Computed values

crystal  case  theory  remark  mean nearest-neighbor distance of F [Å]  shortest nearest-neighbor distance of F [Å]  longest nearest-neighbor distance of F [Å]  displacement of F from the lattice site [Å]  magnetic moment per dopant [μB]  mean nearest-neighbor distance of the replaced atom in the undoped host [Å]
2H-MoSe2 (P63/mmc) with F on 2.08% of the Se sites (6.7×10²⁰ cm⁻³)  bulk layered crystal, periodic array of neutral dopants, at the undoped r2SCAN+rVV10 lattice, site symmetry m  r²SCAN+rVV10  not checked against measurements; another form is close in energy, and other methods may prefer it  2.335  2.165  2.676  0.47  1  2.530